MgNi2O5 (space group Cmcm) (spins ferromagnetic) was studied in GGA-PBEsol (remark: doubtful), where its formation energy equals -1.03 eV atom⁻¹.

CsZnAlP2 (space group C2/m) was studied in HSEsol, where its calculated lowest direct band-gap energy E_dir equals 2.129 eV.

Pb4SnSe3Te2 (space group I4mm) was studied in MS2, where its electron effective mass m* equals 0.34 m₀.

MgCdSn4O6 (space group Pm) was studied in r²SCAN (remark: doubtful: the gap is so narrow that the bands may be inverted), where its hole effective mass (harmonic mean over directions) equals 1.280 m₀.